Simulation summary

Formula; System; Method; Remark; Shortest bond from adsorbate Al to surface Nb [Å]
AlMe3 adsorbed on bare Nb(110); coverage 0.81 per nm², intact; rev-vdW-DF2; at best metastable, as a reacted form is lower in r2SCAN+rVV10; 2.74